First-principles data

Q: What does r²SCAN+rVV10 give for a substitutional antimony impurity at the germanium site in orthorhombic germanium selenide?
A: The shortest Sb–Se separation, defect charge -1 is 2.64 Å and the distance of the Sb atom from the lattice site, charge -1 is 0.90 Å.